Computed values

According to rev-vdW-DF2, a freestanding sheet of GaSe (two stacked monolayers, same orientation, selenium above deeper-lying selenium) has an ionization potential (IP) of 5.67 eV.